First-principles data

rVV10 predicts that trigonal Ni3RhSe8 [No. 164] has a second-order elastic constant C33 of 64.86 GPa, a second-order elastic constant C44 of 13.50 GPa and a Poisson's ratio (Voigt–Reuss–Hill average) of 0.317. DFT (PBEsol) gives tetragonal Zn2CaSr3 [No. 99] a second-order elastic constant C33 of 32.29 GPa, a second-order elastic constant C44 of 14.82 GPa, a Poisson's ratio (Voigt–Reuss–Hill average) of 0.221, a vL (polycrystal) of 3.394 km/s, a transverse elastic wave velocity in the polycrystal of 2.031 km/s and an elastic-constant Debye temperature TD of 207.2 K. DFT (PBEsol) gives Ru2CoAl3 [I4/mmm] a second-order elastic constant C33 of 344.9 GPa, a second-order elastic constant C44 of 134.9 GPa and a Poisson's ratio (Voigt–Reuss–Hill average) of 0.262. DFT (PBEsol) predicts that tetragonal AgBa2SbO6 [No. 87] has a second-order elastic constant C33 of 120.8 GPa, a second-order elastic constant C44 of 21.55 GPa, a Poisson's ratio (Voigt–Reuss–Hill average) of 0.344, a vL (polycrystal) of 4.842 km/s, a transverse elastic wave velocity in the polycrystal of 2.361 km/s and an elastic-constant Debye temperature TD of 324.6 K. DFT (PBEsol) predicts that hexagonal Al3Cu2PtZr3 [No. 189] has a second-order elastic constant C33 of 218.4 GPa, a second-order elastic constant C44 of 103.3 GPa, a Poisson's ratio (Voigt–Reuss–Hill average) of 0.272, a vL (polycrystal) of 5.726 km/s, a transverse elastic wave velocity in the polycrystal of 3.205 km/s and an elastic-constant Debye temperature TD of 416.2 K. DFT (PBEsol) predicts that rhombohedral GaInAg2Ca4 [No. 166] has a second-order elastic constant C33 of 90.13 GPa, a second-order elastic constant C44 of 17.65 GPa, a Poisson's ratio (Voigt–Reuss–Hill average) of 0.293, a vL (polycrystal) of 3.835 km/s, a transverse elastic wave velocity in the polycrystal of 2.075 km/s and an elastic-constant Debye temperature TD of 236.4 K. DFT (PBEsol) gives tetragonal SnCdBeSiP4 [No. 82] a second-order elastic constant C33 of 124.3 GPa, a second-order elastic constant C44 of 54.90 GPa, a highest Γ-point phonon frequency of the simulation cell of 513.1 1/cm, an excess enthalpy over a mechanical mixture of I-4 BeCdSn2P4 and I-4 BeCdSi2P4 of 28.56 meV atom⁻¹, a Poisson's ratio (Voigt–Reuss–Hill average) of 0.271 and a vL (polycrystal) of 5.840 km/s. DFT (PBEsol) gives trigonal SnAu2In2 [No. 164] a second-order elastic constant C33 of 80.52 GPa, a second-order elastic constant C44 of 10.88 GPa, a Poisson's ratio (Voigt–Reuss–Hill average) of 0.436, a vL (polycrystal) of 2.787 km/s, a transverse elastic wave velocity in the polycrystal of 0.938 km/s and an elastic-constant Debye temperature TD of 111.4 K.